Simulation summary

- Be₃TeSe₂ in Cmc2₁: r2SCAN+rVV10 m*e along the lightest axis 0.32 m_e, effective electron mass mn* in the direction of largest mass 0.54 m_e, interband spacing to the next-higher band at the electron band edge 0.02 eV, minimum interband spacing to the next-higher band over near-edge electron states 0.01 eV, energy of the lowest opposite-spin conduction state above the conduction band minimum 0.00 eV, lowest hole effective mass in any crystal direction 0.51 m_e
- GaZn₂Mg₉Se₁₂ in Cm: DFT (r2SCAN) m*e along the lightest axis 0.34 m_e, effective electron mass mn* in the direction of largest mass 1.68 m_e, interband spacing to the next-higher band at the electron band edge 0.62 eV, minimum interband spacing to the next-higher band over near-edge electron states 0.56 eV, energy of the lowest opposite-spin conduction state above the conduction band minimum 0.00 eV, lowest hole effective mass in any crystal direction 0.55 m_e
- 2H delafossite silver aluminum oxide: DFT (r2SCAN) m*e along the lightest axis 0.27 m_e, effective electron mass mn* in the direction of largest mass 1.06 m_e, interband spacing to the next-higher band at the electron band edge 1.69 eV, minimum interband spacing to the next-higher band over near-edge electron states 1.44 eV, energy of the lowest opposite-spin conduction state above the conduction band minimum 0.00 eV, lowest hole effective mass in any crystal direction 2.60 m_e